Calculated properties

formula  space group  functional  remark  energy release (−ΔE) for reaction with water ice [eV per molecule]
CaCr3(P2O7)2  P21/c  r2SCAN+U  the crystal is unstable  1.50